| compound | symmetry | case | functional | formation energy [eV] |
|---|---|---|---|---|
| Hf2GeSb | R3m | neutral Ge vacancy, 28-atom cell, from the pure elements | DFT (r2SCAN) | 3.05 |
| La3InSn3 | P-1, No. 2 | neutral v_La (8-fold site), 28-atom cell, from the pure elements | DFT-PBEsol | 2.82 |